DFT results

| compound | space group | case | theory | remark | result |
|---|---|---|---|---|---|
| Cd₄Pd₂GaAl | P6̄m2, hexagonal | (0001)-plane biaxial strain: -2.4% | DFT-PBEsol | doubtful | energy relative to the unstrained cell 14.11 meV/atom |
| In₅P₂Bi₂Sb | C2, monoclinic | (001)-plane biaxial strain: -0.75% | DFT (r2SCAN) | - | energy relative to the unstrained cell 0.943 meV/atom; mean in-plane stress, positive in tension -0.640 GPa |
| CdCr₂VO₆ | R3, rhombohedral | +3% strain along the [112̄0] axis, no transverse cell relaxation | DFT (r2SCAN) | doubtful: the cells may differ in a second way, such as a distortion that only some of them made, so their differences needn't come from the stated change | energy relative to the unstrained cell -2.299 meV/atom |
| Pb2CdSSe2 | I4mm | +1.6% biaxial strain in the (001) plane | PET-MAD-S 1.6 (machine-learned potential) | - | energy relative to the unstrained cell 4.519 meV/atom; mean in-plane stress, positive in tension 1.633 GPa |
| TiV₃C₃ | R3m, rhombohedral | (0001) plane strained biaxially by +3%, remaining dimensions unchanged | GFN1-xTB (tight binding) | - | energy relative to the unstrained cell 26.92 meV/atom; mean in-plane stress, positive in tension 11.71 GPa |
| C4H4O2 | P21 | +3% biaxial strain in the (001) plane, other dimensions held | r²SCAN+D3(BJ) | - | energy relative to the unstrained cell 1.226 meV/atom; mean in-plane stress, positive in tension 0.604 GPa |
| Ti₂Rh₄Ni₂B | I4/mmm, tetragonal | ε_[110] = -1%, uniaxial | MACE-MPA-0 (machine-learned potential) | - | energy relative to the unstrained cell 1.028 meV/atom; uniaxial stress, positive in tension -2.529 GPa |
| ZrTe₅ | Cmcm, orthorhombic | ε_[001] = +1.5%, uniaxial | SCAN+rVV10 | - | energy relative to the unstrained cell 1.556 meV/atom; uniaxial stress, positive in tension 0.915 GPa |
| CaAg₂ | Imma, orthorhombic | (001) plane strained biaxially by +2%, remaining dimensions unchanged | CHGNet 0.3.0 (machine-learned potential) | - | energy relative to the unstrained cell 4.660 meV/atom; mean in-plane stress, positive in tension 1.556 GPa |
| Bi₂Te₃ | Fdd2, orthorhombic | (100)-plane biaxial strain: -2% | DFT-PBEsol | - | energy relative to the unstrained cell 3.180 meV/atom; mean in-plane stress, positive in tension -0.745 GPa |
| Cd4ZnSe5 | I-4 | -3.6% biaxial strain in the (001) plane | SevenNet-l3i5+D3(BJ) (machine-learned potential) | - | energy relative to the unstrained cell 9.197 meV/atom; mean in-plane stress, positive in tension -1.518 GPa |
| Ga₂AlPAs₂ | Imm2, orthorhombic | (010) plane strained biaxially by -3%, remaining dimensions unchanged | SevenNet-0 (machine-learned potential) | - | energy relative to the unstrained cell 21.34 meV/atom; mean in-plane stress, positive in tension -5.324 GPa |
| Sc₃GaAl₂N₆ | Cm, monoclinic | ε_[001] = +1.6%, uniaxial | PET-MAD-S 1.6+D3(BJ) (machine-learned potential) | - | energy relative to the unstrained cell 2.464 meV/atom; uniaxial stress, positive in tension 4.169 GPa |
| HfZrS3 | C2/m | +2.4% uniaxial strain along [100] | PET-MAD-S 1.6 (machine-learned potential) | - | energy relative to the unstrained cell 4.326 meV/atom; uniaxial stress, positive in tension 2.854 GPa |
| WTeO₆ | Cmmm, orthorhombic | (100)-plane biaxial strain: -1.6% | DFT-PBEsol | - | energy relative to the unstrained cell 11.81 meV/atom; mean in-plane stress, positive in tension -8.081 GPa |
| MgLa₂SiO₆ | R3̄, rhombohedral | (0001)-plane biaxial strain: -1.2% | PET-OMat-S (machine-learned potential) | - | energy relative to the unstrained cell 3.435 meV/atom; mean in-plane stress, positive in tension -4.185 GPa |
| Ti2SnN | P63/mmc | -1% biaxial strain in the (0001) plane | PET-MAD-S 1.6 (machine-learned potential) | - | energy relative to the unstrained cell 1.917 meV/atom; mean in-plane stress, positive in tension -2.193 GPa |
| Ag₃LaGa₂O₆ | C2/m, monoclinic | ε_[100] = -1%, uniaxial | PET-OMat-S (machine-learned potential) | - | energy relative to the unstrained cell 0.560 meV/atom; uniaxial stress, positive in tension -1.235 GPa |
| MoSe₂ | C2/m, monoclinic | (100)-plane biaxial strain: +0.75% | DFT (LDA) | - | energy relative to the unstrained cell 1.374 meV/atom; mean in-plane stress, positive in tension 1.462 GPa |
| double perovskite Ba2YSbO6 | Fm-3m | +2.25% shear strain between [110] and [001] | DFT (r2SCAN) | - | energy relative to the unstrained cell 1.804 meV/atom; shear stress 1.725 GPa |
| InAl₅As₅Sb | Cm, monoclinic | ε_[010] = +1.6%, uniaxial | PET-OMat-S (machine-learned potential) | - | energy relative to the unstrained cell 1.769 meV/atom; uniaxial stress, positive in tension 1.380 GPa |
| Sr₃Cu₂Fe₂O₅S₂ | I4/mmm, tetragonal | (001)-plane biaxial strain: -1% | SevenNet-l3i5 (machine-learned potential) | - | energy relative to the unstrained cell 1.767 meV/atom; mean in-plane stress, positive in tension -1.913 GPa |
| In₂Ga₅P₇ | R3m, rhombohedral | ε_[0001] = +4.5%, uniaxial | GFN1-xTB (tight binding) | - | energy relative to the unstrained cell 16.91 meV/atom; uniaxial stress, positive in tension 5.131 GPa |
| MgLa₂Cu₃Al₄ | P4̄m2, tetragonal | (100) plane strained biaxially by -3.6%, remaining dimensions unchanged | PET-OMat-S (machine-learned potential) | - | energy relative to the unstrained cell 28.71 meV/atom; mean in-plane stress, positive in tension -6.960 GPa |